Computed values

Crystal & Theory & Result \\
\hline
a Σ3 twist (110) grain boundary in Mo with S for its roomy atom and S for its tight atom & r2SCAN (CP2K, on a learned potential's structure) & specific resistance γ_R 0.9416 fΩ m² \\
O-covered Os(0001) prepared by dosing 1000 L of O₂ at 250 K & kinetic Monte Carlo on BEEF-vdW (Quantum ESPRESSO) & O* coverage 0.70 ML \\
Sb for Si in the film (site 6, with 4 Ti, 1 Ge and 1 Si as neighbours) at a contact of amorphous Ti0.50(Si,Ge)0.50 on Si0.5Ge0.5, sample 12 & PET-MAD (a learned potential, unrelaxed) & E_seg (bulk → site) -0.211 eV \\
O adsorbed on monolayer W on Re(0001) & HSE06 (VASP) & adsorption energy of oxygen at a coverage of 1/4 ML -4.09 eV \\
a Σ11(113) grain boundary in Rh with S in hole 1 & PET-MAD (a learned potential) & segregation energy per defect -0.757 eV; grain-boundary energy γ_GB -0.582 J/m2; excess free volume 1.08 Å \\
oxygen on Au(111), after 3 L of O2 at 350 K & PET-MAD (a learned potential) & differential E_ads(O) at final coverage -0.804 eV; average adsorption energy per O atom -0.861 eV \\
As hopping along Si²⁺-O-Si⁴⁺ at a thick Si(001)/SiO2 interface, model F (across 25: Si-O-Si 159°) & PET-MAD (a learned potential) & formation energy with the atom's chemical potential taken in crystalline Si 4.01 eV; ΔE of the hop 0.186 eV \\
oxygen on a monolayer of Hf on Zr on Hf(0001) at +2% strain & BEEF-vdW (Quantum ESPRESSO) & adsorption energy of oxygen at a coverage of 1/4 ML -6.05 eV; work function at 1/4 ML relative to the clean surface -0.10 eV \\
F₃Si-OH reacting with HF + CH₃OH & CCSD(T) (Psi4, jul-cc-pV(D+d)Z) & activation energy -0.467 eV; energy change of the reaction -0.302 eV \\
boron diffusion via Si⁰-Si³⁺-O in the rough Si(001)/SiO₂ interface model (entry 1, d(Si-Si) = 2.35 Å, ∠Si-O-Si = 115°) & PET-MAD (a learned potential) & ΔE of the hop 0.296 eV; E_mig 1.33 eV \\
S-doped W Σ3(111) GB (substitution at the compact site) & DFT (r2SCAN) & segregation energy per defect -3.22 eV; grain-boundary energy γ_GB -0.35 J/m2; excess free volume 0.917 Å; specific resistance γ_R 1.727 fΩ m² \\
germanium migration along the Si⁰–Si³⁺–O pathway in model A of the interface between (001) silicon and SiO₂ (entry 2, with Si–Si bond length 2.33 Å and Si–O–Si bond angle 124°) under an applied strain of +6.0% & r2SCAN (CP2K, relaxed, arrangements: 3) & ΔE of the hop 1.86 eV; E_mig 2.14 eV \\